First-principles data

## the third intermediate in the aqueous cleavage of the Si-O bond of SiF3-OSi(OH)3 (a cluster model of SiO2) by F⁻, 3 further explicit waters, etchant at 1 mol/L, associative path; at this point: adduct
B3LYP-D4/C-PCM results
d(Si–O) for the bond to the leaving group: 2.023 angstrom

## RuAl (#221), Au_Al center, chemical potentials bounded by the elemental phases or spontaneous vacancy formation, competing compounds not considered
r2SCAN results
remark: not checked against measurements
heat of solution of bulk gold at the Ru-rich limit: 1.45 eV
heat of solution of bulk gold at the Al-rich limit: 2.87 eV